compound, space group, functional, calculated band gap [eV]
SrC2N2S2, C2/c, HSEsol, 4.9
Cd2Zn3S3Se2, R3m, revTPSS, 0.8